| crystal | symmetry | system | method | remark | result |
|---|---|---|---|---|---|
| orthorhombic Mg2InPN4 | Pmn21, orthorhombic | antisite N on the In sublattice | DFT-HSE06 | - | (0/2+) thermodynamic transition level above the valence band edge 0.50 eV; (0/2+) thermodynamic transition level below the conduction band edge 2.72 eV; (1−/0) thermodynamic transition level above the valence band edge 2.19 eV; (1−/0) thermodynamic transition level below the conduction band edge 1.03 eV; (2−/1−) thermodynamic transition level above the valence band edge 2.95 eV; (2−/1−) thermodynamic transition level below the conduction band edge 0.27 eV |
| orthorhombic copper selenophosphate | Pmn21, orthorhombic | (010) surface plane, outermost layer Cu2Se2, subsurface PSe, from the bulk band edges | DFT-HSE06 | - | electron affinity 4.21 eV |
| magnesia | - | defect pair of Al replacing Mg and H in an interstitial position | PBE0 | - | (0/2+) thermodynamic transition level above the valence band edge 4.71 eV |
| cuspidine (Ca4Si2O7F2) | - | Cl replacing O, atomic position 4e: 0.3, 0.54, 0.84 | r²SCAN with HSE06 band edges | - | (1−/1+) thermodynamic transition level above the valence band edge 5.14 eV; (1−/1+) thermodynamic transition level below the conduction band edge 1.31 eV |
| monoclinic HfO2 | P21/c | F on O's site next to Nb on Hf's site | DFT-HSE06 | some electrons of F_O–Nb_Hf(-3) may be the host's own | metastable (3−/2−) thermodynamic transition level above the valence band edge 5.49 eV; metastable (3−/2−) thermodynamic transition level below the conduction band edge 0.20 eV |
| triclinic sodium disulfate | P-1, triclinic | (100) surface plane, outermost layer a half-occupied layer of O, subsurface a half-occupied layer of O and O, from the bulk band edges | DFT-r2SCAN | - | electron affinity 2.58 eV |
| cubic MnV4Se8 | F-43m, cubic | (100) surface plane, outermost layer 2 Se, subsurface 2 Se and 2 V | DFT-r2SCAN | - | lowest empty surface level below the bottom of the conduction band 0.17 eV; mean of the two principal surface stresses (tension positive) 1.3 N/m |
| orthorhombic TiSn7O16 | Immm, orthorhombic | H in an interstitial position | r²SCAN with HSE06 band edges | further charges may be stable | number of unpaired electrons per defect of charge +1 0.00; number of unpaired electrons per defect of charge 0 1 |
| orthorhombic Li2Sm2Ge3 | Cmcm, orthorhombic | (100) surface plane, outermost layer Li2Sm2Ge3, subsurface Li2Sm2Ge3 | DFT-r2SCAN | - | vacuum work function 3.67 eV |
| orthorhombic CsTaB2O6 | Pmn21, orthorhombic | (110) surface plane, outermost layer O (out of BO2), subsurface BO (out of BO2) and 2 O | DFT-r2SCAN | - | height of occupied surface states above the valence-band maximum (VBM) 0.63 eV; mean of the two principal surface stresses (tension positive) -0.3 N/m |
| monoclinic Ba8V7O22 | C2/m, monoclinic | (20-1) surface plane, outermost layer 2 O (out of BaO2), subsurface BaO, VO, Ba (out of BaO2) and O | r²SCAN+U | - | local magnetic moment of the topmost V atoms 0.00 μB |
| Ge4Se3S | P-1 | S vacancy, in the growth that favours it most | r²SCAN+rVV10 with HSE06 band edges | - | formation energy at the VBM for charge state +2 1.09 eV; formation energy at the VBM for charge state +1 1.68 eV; formation energy at the VBM for charge state 0 1.81 eV; formation energy at the VBM for charge state -1 2.62 eV; formation energy at the VBM for charge state -2 3.53 eV |
| tetragonal Zr2CoH5 | P4/ncc, tetragonal | (001) surface plane, outermost layer CoH (out of CoH2), subsurface 4 H | DFT-r2SCAN | - | mean of the two principal surface stresses (tension positive) 0.3 N/m |
| cubic ordered Ga0.75Al0.25Sb | P-43m, cubic | (210) surface plane, outermost layer a half-occupied layer of Sb, subsurface 2 Ga, from the bulk band edges | DFT-HSE06 | - | E_vac − E_VBM 4.74 eV |
| Hf7ZrO16 | I-4m2 | (112) surface, ending in half a plane of O over half a plane of Hf, half a plane of O and 4 O | DFT-r2SCAN | - | height of occupied surface states above the valence-band maximum (VBM) 0.42 eV; mean of the two principal surface stresses (tension positive) 1.7 N/m |
| La2SiO5 | P21/c | Cl on O's site, site 4e at 0.11 0.13 0.95, in the growth that favours it most | r²SCAN with HSE06 band edges | - | midgap formation energy 1.04 eV |